First-principles data

Q: What does DFT-r2SCAN give for W on the Ru site at the Σ3 (111)[1-10] symmetric tilt grain boundary of CsCl-type RuAl (segregant areal density 1.62 nm^-2) (remark: not checked against measurements)?
A: The minimum E_seg with respect to an equivalent bulk RuAl site (negative if bound) is -0.80 eV.